First-principles data

TaNbC2 [P4/mmm] | PET-OMAD-S (machine-learned potential) (remark: without LO-TO splitting) | highest phonon wavenumber at q = 0 (without LO–TO splitting): 606 cm-1
ZnCdSn2O6 [Cm, no. 8] | SevenNet-l3i5 (machine-learned potential) (remark: without LO-TO splitting) | highest phonon wavenumber at q = 0 (without LO–TO splitting): 622 cm-1
Al2TeSe [R3m, no. 160] | PBE+D3(BJ) (remark: without LO-TO splitting) | highest phonon wavenumber at q = 0 (without LO–TO splitting): 447 cm-1
hcp Co [P63/mmc] | DFT (LDA) (remark: without LO-TO splitting) | highest phonon wavenumber at q = 0 (without LO–TO splitting): 283 cm-1